[transition-state theory on r2SCAN+rVV10] W(110) (clean surface), reaction C7H18NSi* + H2O → SiMe3(NEt2) + OH* at a full inhibitor layer of (diethylamino)trimethylsilane (bound by SiMe3(NEt2) → SiC7H18N* + ½ H2; 2.0 per nm²), 10 Pa gas pressure, 1.48 nm² cell (remark: this method missed its lab check on layers' densities and losses): log10 of the rate constant of desorption of the gaseous product in s⁻¹ (250 °C) = 10.2, log10 of the reaction probability per collision (250 °C) = -10.0
[transition-state theory on rev-vdW-DF2//r2SCAN+rVV10] bare Co(0001), reaction Ru(EtCp)(dmpd) → C14H19Ru* + H* (by C-H scission; Ru(EtCp)(dmpd) = (2,4-dimethylpentadienyl)(ethylcyclopentadienyl)ruthenium), 0.84 nm² cell, gas at 10 Pa (remark: this method missed its lab check on sticking probabilities; a lower, reacted state exists; assumes that the H is carried off; crowded by its periodic images; the saddle may be that of another motion): log10 of the net rate per site in s⁻¹, ignoring competing reactions (150 °C) = 3.9, log10 of the net rate per site in s⁻¹, ignoring competing reactions (250 °C) = 3.3, log10 of the net rate per site in s⁻¹, ignoring competing reactions (350 °C) = 2.7, log10 of the net rate per site in s⁻¹, ignoring competing reactions (450 °C) = 2.2
[transition-state theory on r2SCAN+rVV10] clean c-TaN(100), distorted, reaction Mo(PhEt)2 → C16H19Mo* + H* (by C-H scission, on the surface's metal atoms; Mo(PhEt)2 = bis(ethylbenzene)molybdenum), 10 Pa gas pressure, 1.54 nm² cell (remark: this method missed its lab check on sticking probabilities; a higher saddle may lie on the way; a structure isn't fully relaxed; the adsorbed molecule has a nearly broken bond; the ideal slab's distortion is peculiar to this cell): Arrhenius activation energy of the reaction from the adsorbed state (250 °C) = 0.54 eV, log10 of the prefactor of the reaction from the adsorbed state in s⁻¹ (250 °C) = 13.9, log10 of the rate constant of the reaction from the adsorbed state in s⁻¹ (250 °C) = 8.7
[transition-state theory on rev-vdW-DF2//r2SCAN+rVV10] bare TiN(100), reaction CCTBA → Co2(CO)6* + C6H10* (CCTBA = dicobalt hexacarbonyl tert-butylacetylene) at a full inhibitor layer of aniline (bound by aniline → C6H6N* + ½ H2; 4.5 per nm²), less one molecule per cell,, 1.78 nm² cell, gas at 10 Pa (remark: not checked against measurements; from a constrained structure, not a true saddle; its electronic state is in doubt; the inhibitors move aside, over an unknown barrier; with estimated vibrations): log10 of the rate constant of the reaction from the adsorbed state in s⁻¹ (250 °C) = -41.0
[transition-state theory on HSE06-D3(BJ)//r2SCAN+rVV10] model of the native oxide film on cobalt, wurtzite CoO(0001) with bridging OH at a surface density of 5.7 nm⁻², reaction O-H* + MoO2Cl2 → O-MoO2Cl* + HCl at a full inhibitor layer of acetylacetone (enol) (bound by Hacac + OH* → C5H7O2* + H2O; 2.8 per nm²), 10 Pa gas pressure, 1.40 nm² cell (remark: not checked against measurements; from a constrained structure, not a true saddle; its electronic state is in doubt; the top may be a constrained point on the way into the layer; the true top may be higher; with estimated vibrations): log10 of the net rate per site in s⁻¹, ignoring competing reactions (250 °C) = -9.7, log10 of the net rate per site in s⁻¹, ignoring competing reactions (400 °C) = -4.6
[transition-state theory on r2SCAN+rVV10] bare WC(0001), W termination, reaction [C6H6N]* + Ru(tmm)(CO)3 → [C6H6N]Ru(tmm)(CO)2* + CO (Ru(tmm)(CO)3 = tricarbonyl(trimethylenemethane)ruthenium) at a full inhibitor layer of aniline (bound by aniline → C6H6N* + ½ H2; 3.4 per nm²), less one molecule per cell,, 10 Pa gas pressure, 0.88 nm² cell (remark: not checked against measurements; from a constrained structure, not a true saddle; the layer has a lower form; with estimated vibrations): log10 of the net rate per site in s⁻¹, ignoring competing reactions (150 °C) = -17.0, log10 of the net rate per site in s⁻¹, ignoring competing reactions (250 °C) = -11.3, log10 of the net rate per site in s⁻¹, ignoring competing reactions (350 °C) = -7.9
[optB88-vdW//r2SCAN+rVV10] bare Ru(0001), reaction CCTBA → C12H9Co2O6* + H* (by C-H scission; CCTBA = dicobalt hexacarbonyl tert-butylacetylene) at a full inhibitor layer of (dimethylamino)trimethylsilane (bound by SiMe3(NMe2) → SiC5H14N* + ½ H2; 1.9 per nm²), less one molecule per cell,, 1.57 nm² cell (remark: not checked against measurements; an unconfirmed saddle): transition-state energy (relative to the separated reactants) = -6.04 eV, activation barrier (from the adsorbed state) = 0.18 eV, shift of the transition-state energy by the inhibitor (inhibited less uninhibited surface, each at its best site) = -0.46 eV
[HSE06-D3(BJ)//r2SCAN+rVV10] a-HfO2 slab with 6.7 surface OH per nm², reaction C8H17S* + H* → OctSH at a full inhibitor layer of 1-octanethiol (bound by OctSH + OH* → C8H17S* + H2O; 4.2 per nm²), supercell area of 1.19 nm² (remark: r2SCAN+rVV10 missed its lab check on layers' densities and losses; one patch of a glass that a learned potential made): activation barrier = 0.64 eV, reaction energy (to the adsorbed products) = -0.20 eV, reaction energy (to the separated products) = 1.23 eV, desorption energy of the gaseous product = 1.44 eV
[transition-state theory on rev-vdW-DF2//r2SCAN+rVV10] Cu(111) (clean surface), bis(cyclopentadienyl)dimethylhafnium adsorbed on a full inhibitor layer of 3-hexyne (bound by hexyne → C6H9* + ½ H2; 2.7 per nm²), less one molecule per cell,, supercell area of 1.48 nm² (remark: not checked against measurements; with estimated vibrations): Arrhenius activation energy of molecular desorption (250 °C) = 0.75 eV, log10 of the rate constant of molecular desorption in s⁻¹ (150 °C) = 8.9, log10 of the rate constant of molecular desorption in s⁻¹ (250 °C) = 10.6, log10 of the rate constant of molecular desorption in s⁻¹ (350 °C) = 11.7
[rev-vdW-DF2//r2SCAN+rVV10] hydroxylated wurtzite ZnO(0001), with 5.6 bridging OH per nm², reaction Ru(tmm)(CO)3 → Ru(tmm)(CO)2* + CO (Ru(tmm)(CO)3 = tricarbonyl(trimethylenemethane)ruthenium) at a full inhibitor layer of (dimethylamino)trimethylsilane (bound by SiMe3(NMe2) + H* → SiC3H9* + C2H7N; 2.8 per nm²), less one molecule per cell,, 1.44 nm² cell (remark: not checked against measurements; the polar slab has an unscreened field): reaction energy (from the separated reactants to the adsorbed products) = 0.73 eV, reaction energy (from the separated reactants to the separated products) = 0.66 eV
[r2SCAN+rVV10] a-SiO2 slab with 4.1 surface OH per nm², reaction Ru(tmm)(CO)3 → Ru(tmm)(CO)2* + CO (Ru(tmm)(CO)3 = tricarbonyl(trimethylenemethane)ruthenium) at a full inhibitor layer of 1,3-diisopropylimidazol-2-ylidene (bound by IiPr + H* → C9H17N2*; 0.7 per nm²), supercell area of 1.45 nm² (remark: an unconfirmed saddle; one patch of a glass that a learned potential made; the slab has a lower form): reacting Ru-O distance at the transition state = 2.61 Å, reacting Ru-C distance at the transition state = 2.62 Å
[transition-state theory on HSE06-D3(BJ)//r2SCAN+rVV10] a-Ta2O5 slab with 4.7 surface OH per nm², reaction Ru(tmm)(CO)3 → Ru(tmm)(CO)2* + CO (Ru(tmm)(CO)3 = tricarbonyl(trimethylenemethane)ruthenium) at a full inhibitor layer of butylphosphonic acid (bound by BuPO3H2 + OH* → PC4H10O3* + H2O; 4.7 per nm²), 10 Pa gas pressure, 1.27 nm² cell (remark: not checked against measurements; a structure isn't fully relaxed; from a constrained structure, not a true saddle; one patch of a glass that a learned potential made; other bonds change too; the final products' energy is unknown; the inhibitors move aside, over an unknown barrier; the slab has a lower form; with estimated vibrations): log10 of the net rate per site in s⁻¹, ignoring competing reactions (150 °C) = -119.3, log10 of the net rate per site in s⁻¹, ignoring competing reactions (250 °C) = -96.7, log10 of the net rate per site in s⁻¹, ignoring competing reactions (350 °C) = -81.3
[optB88-vdW//r2SCAN+rVV10] Mo(110) (clean surface), reaction MoO2Cl2 → MoO2Cl* + Cl* at a full inhibitor layer of (dimethylamino)dimethyl(octyl)silane (bound by SiMe2(nOct)(NMe2) → SiC12H28N* + ½ H2; 2.6 per nm²), supercell area of 1.54 nm² (remark: not checked against measurements; other bonds change too; the inhibitors move aside, over an unknown barrier): reaction energy (from the separated reactants to the adsorbed products) = -3.53 eV
[HSE06-D3(BJ)//r2SCAN+rVV10] amorphous Al2O3 slab terminated by 7.2 F per nm², reaction Mo(PhEt)2 → Mo(PhEt)* + PhEt (Mo(PhEt)2 = bis(ethylbenzene)molybdenum), supercell area of 2.22 nm² (remark: r2SCAN+rVV10 missed its lab check on barriers; a higher saddle may lie on the way; a lower path may exist; a structure isn't fully relaxed; its electronic state is in doubt; one patch of a glass that a learned potential made; the saddle covers only part of the step; the slab has a lower form): transition-state energy (relative to the separated reactants) = 1.14 eV
[transition-state theory on rev-vdW-DF2//r2SCAN+rVV10] 2×1-reconstructed Si(100) with both atoms of each dimer terminated by one H apiece, reaction MoOCl4 → MoOCl3* + Cl* (opening one of the surface's Si-Si bonds), 10 Pa gas pressure, 1.18 nm² cell (remark: this method missed its lab check on sticking probabilities; a higher saddle may lie on the way; a spin crossing wasn't calculated; an electron probably moves on adsorption; an unconfirmed saddle; from a constrained structure, not a true saddle; its electronic state is in doubt; the path was followed in a higher electronic state): log10 of the rate constant of the reaction from the adsorbed state in s⁻¹ (250 °C) = 2.5
[transition-state theory on HSE06-D3(BJ)//r2SCAN+rVV10 (no better than guessing on published processes)] Ge(100)-(2×1), with one H on each dimer atom versus amorphous HfO2 with 6.7 OH per nm², initial uptake of MoO2Cl2 with no inhibitor, precursor at 10 Pa (remark: r2SCAN+rVV10 missed its lab check on sticking probabilities; first steps on ideal surfaces, not a film's selectivity; one patch of a glass that a learned potential made; the limits are for a further step that takes 1 s or no time; this approach missed its lab check on selectivity): lower limit of log10 of the uptake rate on H-terminated Ge over that on HfO2 (250 °C) = -8.0, lower limit of log10 of the uptake rate on H-terminated Ge over that on HfO2 (400 °C) = -7.0, upper limit of log10 of the uptake rate on H-terminated Ge over that on HfO2 (250 °C) = -6.3, upper limit of log10 of the uptake rate on H-terminated Ge over that on HfO2 (400 °C) = -5.8
[transition-state theory on rev-vdW-DF2//r2SCAN+rVV10] OH/H-terminated Si0.5Ge0.5(100) (Si-OH and Ge-H on every dimer, alternating from side to side along the row), reaction MoF6 → MoF6* (in which the surface's Si-Ge bond parts), 10 Pa gas pressure, 1.22 nm² cell (remark: this method missed its lab check on sticking probabilities; a spin crossing wasn't calculated; its electronic state is in doubt; one random arrangement of the alloy; other bonds change too; the path was followed in a higher electronic state; with estimated vibrations): log10 of the reverse rate constant in s⁻¹ (250 °C) = 0.1
[HSE06-D3(BJ)//r2SCAN+rVV10] a-TiO2 (4.1 OH/nm²) bearing O-MoO2Br* from O-H* + MoO2Br2 → O-MoO2Br* + HBr, reaction MoO2Br* + H2 → MoHO2* + HBr, supercell area of 1.46 nm² (remark: not checked against measurements; one patch of a glass that a learned potential made; the precursor's own reaction is doubtful): activation barrier (from the adsorbed state) = 1.29 eV, transition-state energy (relative to the separated reactants) = 1.17 eV, reaction energy (from the separated reactants to the adsorbed products) = 0.65 eV, reaction energy (from the separated reactants to the separated products) = 1.11 eV, desorption energy of the gaseous product = 0.47 eV
[optB88-vdW//r2SCAN+rVV10] disordered RuO2 layer on Ru(0001), with 3.8 OH per nm² (a model of ruthenium's native oxide), carrying the product of WF6 → WF5* + F* (with further changes of bonds), H2 adsorbed, supercell area of 1.57 nm² (remark: not checked against measurements; its electronic state is in doubt; one patch of a glass that a learned potential made; the precursor's own reaction is doubtful): molecular adsorption energy (negative if bound) = -0.10 eV
[HSE06-D3(BJ)//r2SCAN+rVV10] bare Ge(100), with buckled dimers (p(2×2)), reaction Si3H8 → SiH2(SiH3)* + SiH3*, 1.28 nm² cell (remark: not checked against measurements): reaction energy (from the separated reactants to the adsorbed products) = -2.33 eV
[transition-state theory on rev-vdW-DF2//r2SCAN+rVV10 (no better than guessing on published processes)] clean Cu(100) vs. SiOCH modelled as methylated a-SiO2 with 2.8 Si-CH3/nm² and 1.4 OH/nm², initial uptake of bis(ethylcyclopentadienyl)ruthenium with no inhibitor, p_precursor = 10 Pa (remark: this method missed its lab check on sticking probabilities; first steps on ideal surfaces, not a film's selectivity; one patch of a glass that a learned potential made; the limits are for a further step that takes 1 s or no time; the slab may have a lower form; this approach missed its lab check on selectivity; uptake on Cu(100) may be too high; uptake on SiOCH may be too high): lower limit of log10 of the uptake rate on Cu(100) over that on SiOCH (150 °C) = 12.4, upper limit of log10 of the uptake rate on Cu(100) over that on SiOCH (150 °C) = 15.3
[optB88-vdW//r2SCAN+rVV10] bare Pt(111), reaction Ru(EtCp)(NC4H4) → Ru(EtCp)* + NC4H4* (Ru(EtCp)(NC4H4) = (ethylcyclopentadienyl)(pyrrolyl)ruthenium), 1.07 nm² cell (remark: not checked against measurements; its electronic state is in doubt): reaction energy (from the separated reactants to the adsorbed products, with the surface annealed) = -2.44 eV
[r2SCAN+rVV10] clean (001) surface of C54-type TiSi2, reaction C4H9S* → C4H8 + SH* at a full inhibitor layer of butanethiol (bound by BuSH → C4H9S* + H*; 5.1 per nm²), supercell area of 1.57 nm² (remark: the slab has a lower form): length of the new H-S bond in the product = 1.36 Å
[transition-state theory on optB88-vdW//r2SCAN+rVV10 (no better than guessing on published processes)] TiN(111) having a complete layer of O at the next N positions with H on one O in three, as against amorphous HfO2 with 6.7 OH/nm², initial uptake of tetrakis(tert-butoxo)hafnium with no inhibitor, p_precursor = 10 Pa (remark: r2SCAN+rVV10 missed its lab check on sticking probabilities; first steps on ideal surfaces, not a film's selectivity; one patch of a glass that a learned potential made; this approach missed its lab check on selectivity): log10 of the uptake rate on oxidised TiN over that on HfO2 (150 °C) = 0.0, log10 of the uptake rate on oxidised TiN over that on HfO2 (250 °C) = 0.0, log10 of the uptake rate on oxidised TiN over that on HfO2 (350 °C) = -0.1
[rev-vdW-DF2//r2SCAN+rVV10] β-Si3N4(0001) with 6.0 Cl and 6.0 NH per nm², reaction Cl* + Hf(NMe2)4 → NMe2* + HfCl(NMe2)3 (Hf(NMe2)4 = tetrakis(dimethylamido)hafnium), 1.50 nm² cell (remark: not checked against measurements): reaction energy (from the separated reactants to the adsorbed products) = -1.26 eV, reaction energy (from the separated reactants to the separated products) = -0.76 eV, desorption energy of the gaseous product = 0.50 eV
[transition-state theory on HSE06-D3(BJ)//r2SCAN+rVV10] amorphous MoO3 surface bearing 4.1 OH groups per square nanometer, a model of the native oxide on Mo metal, reaction C4H10O3P* + H2O → BuPO3H2 + OH* at a full inhibitor layer of butylphosphonic acid (bound by BuPO3H2 + OH* → PC4H10O3* + H2O; 3.4 per nm²), 10 Pa gas pressure, 1.46 nm² cell (remark: r2SCAN+rVV10 missed its lab check on layers' densities and losses; from a constrained structure, not a true saddle; one patch of a glass that a learned potential made; with estimated vibrations): Arrhenius activation energy of the reaction from the adsorbed state (250 °C) = 1.17 eV, log10 of the rate constant of the reaction from the adsorbed state in s⁻¹ (250 °C) = 2.9, log10 of the reaction probability per collision (250 °C) = -9.6
[transition-state theory on r2SCAN+rVV10 (no better than guessing on published processes)] pair of bare Cu(111) and, as its reference, amorphous TiO2 with 4.1 OH/nm², initial uptake of bis(cyclopentadienyl)dimethylhafnium with no inhibitor, p_precursor = 10 Pa (remark: this method missed its lab check on sticking probabilities; first steps on ideal surfaces, not a film's selectivity; one patch of a glass that a learned potential made; the limits are for a further step that takes 1 s or no time; this approach missed its lab check on selectivity; uptake on Cu(111) may be too high): lower limit of log10 of the uptake rate on Cu(111) over that on TiO2 (150 °C) = -6.3, lower limit of log10 of the uptake rate on Cu(111) over that on TiO2 (250 °C) = -5.9, lower limit of log10 of the uptake rate on Cu(111) over that on TiO2 (350 °C) = -5.2, upper limit of log10 of the uptake rate on Cu(111) over that on TiO2 (150 °C) = -2.3, upper limit of log10 of the uptake rate on Cu(111) over that on TiO2 (250 °C) = -2.9
[transition-state theory on r2SCAN+rVV10 (no better than guessing on published processes)] bare Ru(0001) versus bare a-Al2O3, initial uptake of tricarbonyl(2,3-dimethylbutadiene)ruthenium with no inhibitor, p_precursor = 10 Pa (remark: this method missed its lab check on sticking probabilities; first steps on ideal surfaces, not a film's selectivity; one patch of a glass that a learned potential made; the limits are for a further step that takes 1 s or no time; this approach missed its lab check on selectivity; uptake on Ru(0001) may be too high): lower limit of log10 of the uptake rate on Ru(0001) over that on bare Al2O3 (150 °C) = 0.0, lower limit of log10 of the uptake rate on Ru(0001) over that on bare Al2O3 (250 °C) = 0.3, lower limit of log10 of the uptake rate on Ru(0001) over that on bare Al2O3 (350 °C) = 1.0, upper limit of log10 of the uptake rate on Ru(0001) over that on bare Al2O3 (150 °C) = 5.0, upper limit of log10 of the uptake rate on Ru(0001) over that on bare Al2O3 (250 °C) = 6.2, upper limit of log10 of the uptake rate on Ru(0001) over that on bare Al2O3 (350 °C) = 6.1